the gas-phase dissociation BH3(NHMe2) → BH2(NHMe2) + H by B2GP-PLYP-D3(BJ)//ωB97X-D3(BJ) (remark: not checked against measurements) -> ΔE_diss(0 K) 4.25 eV